Computed values

r2SCAN+rVV10 gives Ag2CeTl2Se4 [C2/m] a CBM effective mass of 44.00 mₑ.

r2SCAN shifted to the HSE06 gap predicts that potassium calcium fluorocarbonate (KCa(CO3)F) [P-6m2] has a n⊥c (λ = 589 nm) of 1.58 and a refractive index along the c axis at 589 nm of 1.47.

r2SCAN+rVV10 gives BaSrRu2Si2 [P4mm] a reflectivity at 450 nm of 37 %, a reflectivity at 550 nm of 33 %, a reflectivity at 633 nm of 31 % and a reflectivity at 650 nm of 30 %.

r2SCAN+rVV10 predicts that carbon (C) [P6_3/mmc] has a real relative permittivity (n² − k²) at 633 nm of 4.6 and an optical dielectric constant (imaginary part, 633 nm) of 5.7.

r2SCAN gives AlV [Pmma] a bare conduction-electron plasma energy Ep of 3.55 eV, a lowest principal unscreened plasma frequency of 2.49 eV, a lowest volume plasmon energy Ep of 17.97 eV, a solar energy absorption of an opaque layer of 43 %, a luminous transmittance of a 10 nm thick film of 22 % and a width of the hyperbolic region of 0.00 eV.

r2SCAN predicts that ZrNb2 [P63/mmc] has a ΔHf of 0.03 eV per atom.

HSE06 gives Pd4NiCa2Ge3 [P-4m2] a computed energy gap of 0.00 eV.

r2SCAN+SOC gives SnAg2Te2 [Pm] a spin splitting ΔEVB of 140 meV and a conduction band spin-splitting energy of 210 meV.

r2SCAN gives AlZn2Pd4La [R-3m] a number of 3d electrons per zinc atom in filled states of 10, an occupied Zn 3d band centre relative to EF of -7.37 eV, a number of 3p electrons per aluminum atom in filled states of 2.4 and an occupied Al 3p band centre relative to EF of -4.13 eV.

r2SCAN gives AuPtLa2 [Amm2] a NN La–Pt separation of 3.07 Å and a NN Pt–Au separation of 3.11 Å.

r2SCAN gives Fe6ZrGe6 [P6/mmm] a Drude plasma energy ħΩ_p of 1.12 eV, a root mean square (RMS) electron velocity on the Fermi surface of 2.02 ×10⁵ m/s, an electrical resistivity times electron MFP of 96.2 ×10⁻¹⁶ Ω m², a min. plasma freq. of 0.98 eV, a largest principal plasma frequency of 1.35 eV and a product of bulk resistivity and mean free path (ρ0λ) along the optimal axis of 67.8 ×10⁻¹⁶ Ω m².

r2SCAN predicts that Ga2In3Zn9 [Immm] has an absorption cross section per unit volume of a small sphere in water from 400 to 700 nm of 4.0 μm²/μm³ and an absorption cross section per unit volume of a small sphere in water from 700 to 1350 nm of 0.89 μm²/μm³.

r2SCAN+U+rVV10 gives NH4V(NH3)O(PO4) [P21] an elastic constant C44 of 20.4 GPa, an elastic constant C55 of 26.9 GPa, an elastic constant C66 of 32.0 GPa, an elastic constant C15 of 2.4 GPa, an elastic constant C25 of 5.4 GPa and an elastic constant C35 of 7.2 GPa.

r2SCAN+rVV10 predicts that PuHgRbTe3 [P2_1/m] has a μ_Pu of 4.96 μB.

r2SCAN gives ZnAuCu2Y4 [R-3m] an elastic constant C11 of 127 GPa, an elastic constant C12 of 53.6 GPa, an elastic constant C13 of 51.6 GPa, an elastic constant C33 of 124 GPa, an elastic constant C44 of 34.5 GPa and an elastic constant C14 of -3.2 GPa.

r2SCAN predicts that AlMoHf [Pnma] has a number of 5d electrons per hafnium atom in filled states of 3.0, an occupied Hf 5d band centre relative to EF of -1.72 eV, a number of 4d electrons per molybdenum atom in filled states of 5.3, an occupied Mo 4d band centre relative to EF of -2.02 eV, a number of 3p electrons per aluminum atom in filled states of 2.3 and an occupied Al 3p band centre relative to EF of -2.36 eV.

r2SCAN+rVV10 predicts that C22H30O6S2 [P-1] has a ΔE(VB1–VB2) of 0.82 eV.

r2SCAN+U gives Ti2SnP3O12 [R-3c] a mean Ti Bader volume of 7.3 Å^3, a mean Sn Bader volume of 22.4 Å^3, a mean P Bader volume of 2.8 Å^3 and a mean O Bader volume of 15.8 Å^3.

r2SCAN+rVV10 gives BaTlPS4 [P2_1/m] a modulus of rigidity of 12.4 GPa, a Young's modulus E of 31.3 GPa, a Poisson's ratio of 0.26, a calculated density of 4.45 g/cm3, an incompressibility K of 20.9 GPa and an elastic anisotropy index Aᵁ of 1.0.

r2SCAN+rVV10 shifted to the HSE06 gap gives C7H8N2S [P2_1/c] a RI (long-wavelength limit) of 1.83, an optical permittivity ε_opt of 3.35, a refractive index at 589 nm of 1.89, a double refraction at long wavelengths of 0.187, an optical anisotropy Δn (589 nm) of 0.206 and a reciprocal dispersive power of 20.

r2SCAN predicts that Al3CuZr3Ge2 [P-62m] has a NN Cu–Al separation of 2.52 Å, a NN Al–Ge separation of 2.63 Å and a NN Zr–Cu separation of 2.65 Å.

r2SCAN predicts that Pt3MgB [R-3m] has a width of the hyperbolic region of 0.00 eV and an average interband dielectric loss factor ε″ over the 800–2500 nm band of 29.

HSE06 predicts that V2HgRbBr8 [C2/m] has a computed smallest valence-to-conduction band separation at the same k-point of 0.98 eV and a computed E_gap with SO coupling of 0.61 eV.

r2SCAN predicts that Cu3Pd2Ti2 [C2/m] has a reflectivity at 450 nm of 51 %, a reflectivity at 550 nm of 50 %, a reflectivity at 633 nm of 51 % and a reflectivity at 650 nm of 51 %.